At the r²SCAN level, Al<sub>4</sub>BSb<sub>5</sub> [Imm2, orthorhombic] shows a formation energy from the elements of -0.07 eV atom⁻¹.